Computed values

Ta2RhAu (I4/mmm) / DFT-r2SCAN / distance between the nearest rhodium and gold atoms 2.81 angstrom / nearest-neighbour Ta–Ta distance 2.81 angstrom
MgAs2O6 (P-31m) / DFT-r2SCAN / ab-plane hole mass 11 m0 / hole mass parallel to the c-axis 1.6 m0
C14H12CuN4O4 (C2/c) / DFT-HSE06 / calculated electronic band gap 4.06 eV
Na2FeTcF8 (Cmmm) / DFT-HSE06 / calculated direct gap Eg^dir 3.58 eV
VOF3 (P21/c) / r2SCAN+rVV10 / magnitude of the O quadrupole coupling constant 1.11 MHz / highest ν_NQR(O) 0.309 MHz
K2PdCl4 (P4/mmm) / r2SCAN+rVV10 shifted to the HSE06 gap / refractive index at 589 nm (E ⊥ c) 1.84 / refractive index n in the crystallographic c direction at λ = 589 nm 1.61; vs measured: refractive index = 1.71 (at 589 nm, in the basal plane), refractive index = 1.523 (at 589 nm, along c)
GaSbCl6 (P21/c), 121Sb Mössbauer effect / r2SCAN+rVV10 / Sb isomer shift δ (vs. InSb) -6.29 mm/s / Sb quadrupole interaction eQV_zz 13.94 mm/s / principal component of the electric field gradient at the antimony site 31.8 ×10²¹ V/m² / Sb-site field-gradient asymmetry parameter 0.98
Pd7Pt (Fm-3m) / DFT-r2SCAN / N_4d(EF) of Pd in states/(eV·Pd atom) 1.44 / N_5d(EF) of Pt in states/(eV·Pt atom) 1.38
Sc2RhPd5 (Pbam) / DFT-r2SCAN / interband imaginary permittivity ε″ at 0.5 eV 47 / interband imaginary permittivity ε″ at 0.75 eV 35 / interband imaginary permittivity ε″ at 1 eV 17 / interband imaginary permittivity ε″ at 1.25 eV 14 / interband imaginary permittivity ε″ at 1.5 eV 18 / interband imaginary permittivity ε″ at 2 eV 19
BiTiO3Cl (C2/m) / r2SCAN+rVV10 / mean Bader charge on bismuth atoms 1.98 e / mean Bader charge on titanium atoms 2.35 e / mean Bader charge on oxygen atoms -1.21 e / mean Bader charge on chlorine atoms -0.69 e
Hf7ZrO16 (I-4m2) / DFT-r2SCAN / average Bader volume of Hf 9.7 Å³ / average Bader volume of Zr 9.8 Å³ / average Bader volume of O 11.8 Å³
Ti4NbN (C2/c) / DFT-r2SCAN / shear elastic modulus 52.3 GPa / Young's modulus (Y) 141 GPa / Poisson's ratio ν 0.34 / mass density 5.42 g/cm³ / bulk modulus of elasticity 148 GPa / universal anisotropic index 1.7